Calculated properties

* TiSn2TaS8, v_S^0 center (next to 2 Sn and 1 Ti) in a sheet, 36-site supercell: hybrid DFT (HSE06) work function 5.72 eV
* YPtSn (P-62m, #189), (10-10) surface plane, 19.3 Å thick film: hybrid DFT (HSE06) work function 3.24 eV
* YNbN2 (Pnma), (100) surface, 14.0 Å film: vdW-DF3-opt2 work function 4.05 eV
* NiAlGe (F-43m, #216), (110) surface plane, 9.9 Å thick film: DFT (r2SCAN) work function 4.73 eV
* Mg2ZrRh (I4/mmm, #139), (100) surface plane, 8.6 Å thick film: DFT (r2SCAN) work function 3.70 eV
* Ti2Pt2GaSb (I-42d, #122), (110) surface plane, 6.4 Å thick film: DFT (r2SCAN) work function 4.26 eV
* Co4InO8 (F-43m, #216), (001) surface plane, 12.2 Å thick film: DFT (r2SCAN) work function 5.77 eV
* TiNbSi (P-62m, #189), (10-10) surface plane, 11.7 Å thick film: mBEEF work function 4.06 eV
* BaZn2InSn, (100) film, about 9 Å thick (on the ordered crystal's own axes), with Ga for the outermost In: DFT (r2SCAN) work function 3.44 eV
* Co4PtNi (P6/mmm, #191), (11-20) surface plane, 8.0 Å thick film: HSE12s (remark: doubtful: the cells may be in different spin or electronic states, so their differences needn't come from the stated change) work function 4.57 eV
* Ru2CuAl3, (010)-cut slab, ~12 Å slab cut parallel to the {110} planes of the cubic parent structure: hybrid DFT (HSE06) work function 4.79 eV
* Ba8Sr6Ir (R-3, #148), (0001) surface plane, 14.1 Å thick film: hybrid DFT (HSE06) work function 2.42 eV
* LaZnAs2 (P4/nmm, #129), (100) surface plane, 6.1 Å thick film: DFT (r2SCAN) work function 3.97 eV
* HfGaAl (P4/nmm, #129), (001) surface plane, 20.9 Å thick film: DFT (r2SCAN) work function 4.16 eV
* LaZnRhGe2 (I-4m2), (100) surface, 8.3 Å film: DFT (PBEsol) work function 3.64 eV
* Sc2RuZn4 (P4/nmm, #129), (100) surface plane, 10.0 Å thick film: DFT (r2SCAN) work function 4.07 eV
* HfPtZn (Cmcm), (100) surface, 8.6 Å film: vdW-DF-cx work function 4.02 eV
* Ca4Ir (I41/amd, #141), (001) surface plane, 4.0 Å thick film: vdW-DF (remark: doubtful) work function 1.60 eV
* Mg3Ir2CuIn3 (P-62m), (10-10) surface, 6.6 Å film: hybrid DFT (HSE06) (remark: doubtful) work function 4.06 eV
* FeCoNi3 (Cmcm), (001) surface, 6.9 Å film: HISS (remark: doubtful: the run may have ended in a false, metastable or unconverged electronic or spin state) work function 4.21 eV
* Ti6Sn2O (P-3m1, #164), (0001) surface plane, 18.9 Å thick film: DFT-LDA work function 4.53 eV
* D019 Co3Pt, (0001) surface plane, 4.1 Å thick film: DFT (PBEsol) work function 5.16 eV
* BaRuCoO5 (C2/c), (010) surface, 9.3 Å film: DFT (PBEsol) (remark: doubtful) work function 4.14 eV
* ScTiIr (Pnma, #62), (010) surface plane, 8.6 Å thick film: DFT (PBEsol) work function 3.95 eV